DFT results

europium dihydride in Pnma, #62 (-0.75% (001) biaxial strain) was studied in PBEsol, where its longest H bond length in the first coordination shell equals 2.898 Å and its strain perpendicular to the (001) plane equals 0.496 %.

NaMgHBr2 in Pmmm was studied in PBEsol, where its longest H bond length in the first coordination shell equals 1.855 Å.

Within PBEsol, alpha-HGaO2 in Pnma, #62 is found to have a longest H bond length in the first coordination shell of 1.043 Å.

TiMoH in Amm2 (-1.6% biaxial strain in the (001) plane) was studied in PBEsol, where its longest H bond length in the first coordination shell equals 1.821 Å and its strain perpendicular to the (001) plane equals 1.321 %.

Within PBEsol, Cr1 H2 Sc1 in Pmmm, #47 is found to have a longest H bond length in the first coordination shell of 1.980 Å.

Within PBE, LaOH in Fddd (at 6 GPa) is found to have a longest H bond length in the first coordination shell of 2.338 Å and a relative volume change of -6.224 %.

Within r²SCAN+rVV10, H12 N6 O4 Pd1 in C2/m, #12 (+3.6% (001) biaxial strain) is found to have a longest H bond length in the first coordination shell of 1.018 Å and a strain perpendicular to the (001) plane of -2.983 %.

Cd1 F3 H1 Mg1 in Cmcm, #63 was studied in PBEsol, where its longest H bond length in the first coordination shell equals 1.780 Å.

aluminium hydride in Pnnm, #58 (under uniaxial strain of +2% in the [100] direction) was studied in PBEsol, where its longest H bond length in the first coordination shell equals 1.758 Å and its average transverse strain equals -0.485 %.

H12 N6 Ni1 O4 in C2/m, #12 (under uniaxial strain of +2.4% in the [010] direction) was studied in r²SCAN+rVV10, where its longest H bond length in the first coordination shell equals 1.022 Å and its average transverse strain equals -0.468 %.

Ba1 H2 Te2 Ti1 in Pmm2, #25 (+2.25% (100) biaxial strain) was studied in PBE, where its longest H bond length in the first coordination shell equals 2.045 Å and its strain perpendicular to the (100) plane equals -1.039 %.